We ran DFT (r2SCAN) on Hf₃NiIr₂ZnGa₂ (Amm2, #38) and found that its permittivity at 633 nm (ε1) is 6.0 and its permittivity at 633 nm (ε2) is 22.
We ran DFT (r2SCAN) on the zirconium rhodium germanide ZrRhGe (P-62m, #189) and found that its permittivity at 633 nm (ε1) is 13 and its permittivity at 633 nm (ε2) is 19.
When Rh₇Pt₅ intermetallic (C2/m, #12) is calculated with DFT (r2SCAN), the permittivity at 633 nm (ε1) is -33 and the permittivity at 633 nm (ε2) is 28.
When Y₃NiRh intermetallic (P2₁/m, #11) is calculated with DFT (r2SCAN), the permittivity at 633 nm (ε1) is -0.29 and the permittivity at 633 nm (ε2) is 20.
When V₄Mo₅ intermetallic (C2/m, #12) is calculated with DFT (r2SCAN), the permittivity at 633 nm (ε1) is -1.3 and the permittivity at 633 nm (ε2) is 29.
When SrPdSi3 (I4mm) is calculated with DFT (r2SCAN), the permittivity at 633 nm (ε1) is 0.00 and the permittivity at 633 nm (ε2) is 11.
When Pd8BiP2 (C2/m) is calculated with DFT (r2SCAN), the permittivity at 633 nm (ε1) is -2.5 and the permittivity at 633 nm (ε2) is 16.
When Zr₄BiSbAs₂ (P-6m2, #187) is calculated with DFT (r2SCAN), the permittivity at 633 nm (ε1) is 4.7 and the permittivity at 633 nm (ε2) is 18.